Formula & Symmetry & Case & Method & Remark & Result \\
\hline
CdCu$_{2}$SiSeS$_{3}$ & Cm & - & HSE06 & - & calculated electronic band gap 2.09 eV \\
Ni$_{2}$YB$_{2}$C & I4/mmm & wavelength: 633, thickness: 10 & PBEsol, for the best-conducting or the mean polarisation & above a zero of ε1 at 2.30 eV that is too damped to count & energy of the lowest-lying plasmon mode for the most conducting or the mean polarization 15.42 eV \\
titanium aluminum germanide TiAlGe & Cmcm & (151) face & r2SCAN & - & surface energy σ 1.47 J m-2 \\
NaHgIn & P-6m2 & (11-22) surface & r2SCAN & - & workfunction 3.35 eV \\
inverse spinel SnZn$_{2}$O$_{4}$ & Imma & - & r2SCANh & - & formation energy -1.73 eV per atom \\
bismuth tantalum oxide Bi$_{6}$TaO$_{12}$ & R-3 & - & r2SCAN & - & mean atomic volume 15.3 Å³ per atom \\
NiSb2O4 & P42/mbc & - & r2SCAN & - & bulk elastic modulus 66 GPa \\
ottemannite Sn2S3 & Pnma & - & a thermal average over PBEsol's bands (fitted to HSE06's) & - & HSE06 hole conductivity mass m*$_{cond}$ 0.938 m0 \\